{"compound": "OH-covered SiO2 (101) surface (α-cristobalite model) with 4.9 (Si-O)3Si-OH groups per nm²", "system": "etch step (*O)3Si(OH) + HF(g) + NH3(g) → (*O)2SiF(OH) + *OH + NH3(g) (HF breaking the Si-O back bond, with NH3 as the proton's relay), cell area 1.63 nm²", "method": "ωB97M-V//r²SCAN+rVV10", "remark": "not checked against measurements; a better way to the gas may need less; the product is barely a minimum", "desorption energy of the gaseous product [eV]": 0.59}